First-principles data

At the mBEEF level, V12Ir3Rh [Fm-3, #202] (remark: doubtful: it includes the strain energy of another functional's geometry) shows an energy of mixing from V3Ir and V3Rh in the Pm-3n structure of -0.105 meV/atom.